Computed values

NaAgCO3 [C2/c, monoclinic]; r2SCAN; number of electrons in occupied 4d states per Ag atom 9.7; occupied Ag 4d band center relative to the valence band maximum -3.37 eV; number of electrons in occupied 2p states per C atom 1.4; occupied C 2p band center relative to the valence band maximum -6.72 eV; number of electrons in occupied 2p states per O atom 4.8; occupied O 2p band center relative to the valence band maximum -3.93 eV
Y3SnN [Cmcm, orthorhombic]; r2SCAN; number of electrons in occupied 4d states per Y atom 1.9; centroid of the occupied Y 4d PDOS (E_F = 0) -2.15 eV; number of electrons in occupied 5s states per Sn atom 1.4; centroid of the occupied Sn 5s PDOS (E_F = 0) -7.73 eV; number of electrons in occupied 5p states per Sn atom 3.1; centroid of the occupied Sn 5p PDOS (E_F = 0) -2.33 eV
C15H14FNO4 [Pc, monoclinic]; r²SCAN+rVV10; number of electrons in occupied 2p states per N atom 3.4; occupied N 2p band center relative to the valence band maximum -5.52 eV; number of electrons in occupied 2p states per F atom 5.3; occupied F 2p band center relative to the valence band maximum -5.40 eV
Ta3SeIBr6 [P3m1, trigonal]; r²SCAN+rVV10; number of electrons in occupied 5d states per Ta atom 3.9; occupied Ta 5d band center relative to the valence band maximum -2.64 eV; number of electrons in occupied 4p states per Se atom 4.3; occupied Se 4p band center relative to the valence band maximum -3.02 eV; number of electrons in occupied 5p states per I atom 5.2; occupied I 5p band center relative to the valence band maximum -3.18 eV
CaMgAg4In2 [R-3m]; r2SCAN; number of electrons in occupied 4d states per Ag atom 9.8; centroid of the occupied Ag 4d PDOS (E_F = 0) -5.32 eV; number of electrons in occupied 5s states per In atom 1.5; centroid of the occupied In 5s PDOS (E_F = 0) -5.85 eV; number of electrons in occupied 5p states per In atom 3.1; centroid of the occupied In 5p PDOS (E_F = 0) -2.61 eV
C4H10N4O6 [P21/c, monoclinic]; r²SCAN+rVV10; number of electrons in occupied 2p states per N atom 4.2; occupied N 2p band center relative to the valence band maximum -4.71 eV
V4Cr2Ga3N3 [C2/c, monoclinic]; r2SCAN; number of electrons in occupied 3d states per V atom 3.7; centroid of the occupied V 3d PDOS (E_F = 0) -2.58 eV; number of electrons in occupied 3d states per Cr atom 4.9; centroid of the occupied Cr 3d PDOS (E_F = 0) -2.48 eV; number of electrons in occupied 4s states per Ga atom 1.1; centroid of the occupied Ga 4s PDOS (E_F = 0) -6.82 eV
KBaSbO4 [I4mm, tetragonal]; r2SCAN; number of electrons in occupied 5p states per Sb atom 1.1; occupied Sb 5p band center relative to the valence band maximum -4.38 eV; number of electrons in occupied 2p states per O atom 5.2; occupied O 2p band center relative to the valence band maximum -1.69 eV
GdCu4Tl [F-43m, cubic]; r2SCAN; number of electrons in occupied 5d states per Gd atom 2.4; centroid of the occupied Gd 5d PDOS (E_F = 0) -3.23 eV; number of electrons in occupied 4f states per Gd atom 7.1; centroid of the occupied Gd 4f PDOS (E_F = 0) -5.45 eV; number of electrons in occupied 3d states per Cu atom 9.7; centroid of the occupied Cu 3d PDOS (E_F = 0) -3.22 eV
C6H20N2S6 [P2/c, monoclinic]; r²SCAN+rVV10; number of electrons in occupied 3p states per S atom 4.1; occupied S 3p band center relative to the valence band maximum -3.06 eV
La6CoIn [C2/m, monoclinic]; r2SCAN; number of electrons in occupied 5s states per In atom 1.2; centroid of the occupied In 5s PDOS (E_F = 0) -5.19 eV; number of electrons in occupied 5p states per In atom 2.2; centroid of the occupied In 5p PDOS (E_F = 0) -1.15 eV
Nd7VO4Se8 [Pbam, orthorhombic]; r2SCAN; number of electrons in occupied 5d states per Nd atom 1.4; occupied Nd 5d band center relative to the valence band maximum -3.29 eV; number of electrons in occupied 3d states per V atom 3.3; occupied V 3d band center relative to the valence band maximum -2.06 eV; number of electrons in occupied 2p states per O atom 4.9; occupied O 2p band center relative to the valence band maximum -4.00 eV
Nb3CoAl3Ge2 [P-62m, hexagonal]; r2SCAN; number of electrons in occupied 4s states per Ge atom 1.1; centroid of the occupied Ge 4s PDOS (E_F = 0) -10.01 eV; number of electrons in occupied 4p states per Ge atom 2.9; centroid of the occupied Ge 4p PDOS (E_F = 0) -4.07 eV
K2Sb2Te3S [P1, triclinic]; r²SCAN+rVV10; number of electrons in occupied 3p states per K atom 6.0; occupied K 3p band center relative to the valence band maximum -13.61 eV; number of electrons in occupied 5s states per Sb atom 1.8; occupied Sb 5s band center relative to the valence band maximum -8.58 eV; number of electrons in occupied 5p states per Sb atom 2.7; number of electrons in occupied 5s states per Te atom 1.8
ScW2Tc3 [P4/mmm, tetragonal]; r2SCAN; number of electrons in occupied 3d states per Sc atom 1.9; centroid of the occupied Sc 3d PDOS (E_F = 0) -1.94 eV; number of electrons in occupied 5d states per W atom 4.8; centroid of the occupied W 5d PDOS (E_F = 0) -3.58 eV; number of electrons in occupied 4d states per Tc atom 6.2; centroid of the occupied Tc 4d PDOS (E_F = 0) -2.81 eV
PdPt5Zn6 [P2/m, monoclinic]; r2SCAN; number of electrons in occupied 4d states per Pd atom 9.5; centroid of the occupied Pd 4d PDOS (E_F = 0) -3.18 eV; number of electrons in occupied 5d states per Pt atom 9.3; centroid of the occupied Pt 5d PDOS (E_F = 0) -3.40 eV; number of electrons in occupied 3d states per Zn atom 10; centroid of the occupied Zn 3d PDOS (E_F = 0) -7.43 eV
PdGe14Si17 [Pm, monoclinic]; r2SCAN; number of electrons in occupied 4d states per Pd atom 9.2; centroid of the occupied Pd 4d PDOS (E_F = 0) -3.93 eV; number of electrons in occupied 4s states per Ge atom 1.3; centroid of the occupied Ge 4s PDOS (E_F = 0) -9.38 eV; number of electrons in occupied 4p states per Ge atom 2.7; centroid of the occupied Ge 4p PDOS (E_F = 0) -3.76 eV
PuIrIn5 [P4/mmm, tetragonal]; r2SCAN; number of electrons in occupied 5s states per In atom 1.0; centroid of the occupied In 5s PDOS (E_F = 0) -5.68 eV; number of electrons in occupied 5p states per In atom 1.8; centroid of the occupied In 5p PDOS (E_F = 0) -3.18 eV
C16H12Cl3NO3 [P-1, triclinic]; r²SCAN+rVV10; number of electrons in occupied 2p states per N atom 3.4; occupied N 2p band center relative to the valence band maximum -6.18 eV; number of electrons in occupied 3p states per Cl atom 5.0; occupied Cl 3p band center relative to the valence band maximum -3.14 eV
La3RhAg [Cmcm, orthorhombic]; r2SCAN; number of electrons in occupied 5d states per La atom 2.2; centroid of the occupied La 5d PDOS (E_F = 0) -1.65 eV; number of electrons in occupied 4f states per La atom 0.2; centroid of the occupied La 4f PDOS (E_F = 0) -1.82 eV; number of electrons in occupied 4d states per Rh atom 8.2; centroid of the occupied Rh 4d PDOS (E_F = 0) -2.85 eV
C12H12N2O6 [P-1, triclinic]; r²SCAN+rVV10; number of electrons in occupied 2p states per N atom 3.6; occupied N 2p band center relative to the valence band maximum -6.56 eV
Ti4CuInC2 [P-6m2, hexagonal]; r2SCAN; number of electrons in occupied 5p states per In atom 2.4; centroid of the occupied In 5p PDOS (E_F = 0) -2.99 eV; number of electrons in occupied 2p states per C atom 3.4; centroid of the occupied C 2p PDOS (E_F = 0) -3.52 eV
Ca6As2PN [P21/c, monoclinic]; r²SCAN+rVV10; number of electrons in occupied 2p states per N atom 4.9; occupied N 2p band center relative to the valence band maximum -1.36 eV
C10H12Se4 [P21/c, monoclinic]; r²SCAN+rVV10; number of electrons in occupied 2p states per C atom 3.2; number of electrons in occupied 1s states per H atom 0.7; occupied H 1s band center relative to the valence band maximum -5.91 eV; number of electrons in occupied 4p states per Se atom 4.0; occupied Se 4p band center relative to the valence band maximum -3.29 eV